First-principles data

Cr3Ta4 in I4/mmm was studied in DFT-PBEsol, where its mean atomic volume equals 14.8 Å³ per atom.

ordered In1.5Al0.5O3 in R3 (at 9 GPa) was studied in CHGNet 0.3.0 (machine-learned potential), where its mean atomic volume equals 11.3 Å³ per atom.

ordered HfCuSn0.5Si0.5As in P-4m2 was studied in DFT-PBEsol, where its lowest zone-center optical phonon frequency (negative if imaginary) equals 68.22 cm-1.

Hg3Cd3SSe5 in Cm was studied in B3LYP, where its computed VBM–CBM gap equals 0.78 eV.

Ba3CaRu2S9 in P-3m1 was studied in DFT-r2SCAN, where its E_f equals -1.24 eV atom⁻¹.

Mg3Au8 in C2/m was studied in DFT-r2SCAN, where its theoretical density equals 14.39 g/cc, its mean nearest-neighbour (NN) spacing equals 2.848 Å, its unit-cell parameter a equals 9.375 Å, its b equals 4.011 Å, its cell length c equals 10.45 Å and its angle between the a and c axes of the conventional cell equals 104.4 °.

Within HISS, Al3MnY3SiGe in P-6 (no spin) is found to have a DOS near EF (about ±0.4 eV) of 0.603 states/eV per atom.

IrBa4O6 in R-3c was studied in MACE-MPA-0 (machine-learned potential), where its E_f equals -2.25 eV atom⁻¹.

H8NC3Cl in P21/c was studied in DFT-r2SCAN (remark: without LO-TO splitting), where its top zone-centre optical mode equals 3131 cm-1.

Within PET-OMat-S (machine-learned potential), Cd2YPt in Cmcm is found to have a Hill shear modulus of 26.85 GPa, an E_Hill of 72.52 GPa, a Poisson's ratio νH in the Hill approximation of 0.350, a polycrystalline longitudinal sound velocity of 3.508 km s⁻¹, a shear sound speed (polycrystalline) of 1.684 km s⁻¹ and a ΘD (elastic) of 200.2 K.

Within DFT-r2SCAN, Sn3GeN2 in P63/mmc is found to have a theoretical density of 7.427 g/cc, a mean nearest-neighbour (NN) spacing of 2.513 Å, a unit-cell parameter a of 3.284 Å, a cell length c of 21.86 Å and a mean first-shell distance ⟨R⟩ for the Sn site of 2.433 Å.

Within DFT-PBEsol, ordered Hg0.2Mg0.4Zn0.4Se0.2Te0.8 in Cm (remark: doubtful: the gap is so narrow that the bands may be inverted) is found to have an electron effective mass m* of 0.06 m0.

ordered CuGa2S3I0.5Br0.5 in P1 was studied in CHGNet 0.3.0 (machine-learned potential), where its mean atomic volume equals 22.9 Å³ per atom.

Ge2Sn3C3 in Pm (+1.5% uniaxial strain along [100]) was studied in DFT (LDA), where its DOS near EF (about ±0.2 eV) equals 0.060 states/eV per atom.

Sn4MgSe5 in R-3m was studied in PET-OMat-S (machine-learned potential), where its mean atomic volume equals 26.5 Å³ per atom.

Pt2VSSe5 in P3m1 (spins ferromagnetic) was studied in DFT-HSE06 (remark: doubtful: the run may have ended in a false, metastable or unconverged electronic or spin state), where its net magnetization equals 0.12 μB/atom.

Within DFT-PBEsol, UFe4Si4 in I4/m (remark: not the ground state) is found to have a theoretical density of 8.048 g/cc, a mean nearest-neighbour (NN) spacing of 2.319 Å, a unit-cell parameter a of 7.580 Å, a cell length c of 4.121 Å and an average nearest-neighbor distance at the 4-coordinate Si site of 2.259 Å.

Within DFT (LDA), Ni3CrS4 in P-43m is found to have a DOS near EF (about ±0.2 eV) of 1.129 states/eV per atom.

Within DFT-PBEsol, V5AlC2 in Immm is found to have an E_f of -0.42 eV atom⁻¹.

Within PBEsol+DMFT, Al2CoTeO8 in Cmmm is found to have a computed VBM–CBM gap of 0.48 eV.

Within DFT-HSE06, Ba2Sr2PbGeS8 in Pm is found to have a unit-cell parameter a of 7.002 Å, a b of 6.923 Å, a cell length c of 8.561 Å, a theoretical density of 4.144 g/cc, a mean nearest-neighbour (NN) spacing of 2.542 Å and an angle between the a and c axes of the conventional cell of 107.8 °.

Within r2SCAN+D3(BJ), SO3 in P-421c (at 3 GPa) is found to have an electron effective mass m* of 0.73 m0.

Within PET-OMat-S (machine-learned potential), CoRuAcO6 in P-31c is found to have a Hill shear modulus of 42.23 GPa, an E_Hill of 114.1 GPa, a highest zone-center phonon frequency of the computed cell of 669.7 cm-1, an energy relative to the P312 ordering of -0.150 meV atom⁻¹, a Poisson's ratio νH in the Hill approximation of 0.351 and a polycrystalline longitudinal sound velocity of 5.258 km s⁻¹.

Within DFT-PBEsol, CoRu3Ta4 in I4/mmm is found to have a computed VBM–CBM gap of 0.00 eV.